{"compound": "ZrHfO₄", "space_group": "Pc", "system": "Al_Hf-Al_Zr, polar orthorhombic phase, Hf and Zr in alternate (001) planes, charge -2, atom: Al with 6 O at 1.88 to 2.16 Å, part of the defect", "method": "PBEsol ΔSCF on r2SCAN geometries", "remark": "such values missed their lab check, which had only other elements", "Al 2p core-level shift with respect to Al_Hf in the -1 charge state [eV]": -0.39}